Calculated properties

crystal  space group  case  functional  result
AgAs2 (001)  P21/c, No. 14  15.4 Å thick  r²SCAN+D3(BJ)  γ_surf 1.00 J/m²
InRh2Si  P4/mmm, No. 123  Ag(In) defect, sublattice concentration 1/8  r2SCAN  DOS within ~0.4 eV of EF 0.277 states/eV per atom
HfIrCuAl  F-43m  (110) surface, 8.8 Å film  vdW-DF-cx  DOS within ~0.2 eV of EF 0.569 states/eV per atom
CuBC4N4  P-43m  Pt substituting for Cu, 1 in 4  r2SCAN  theoretical energy of the lowest unoccupied state relative to the highest occupied state 1.598 eV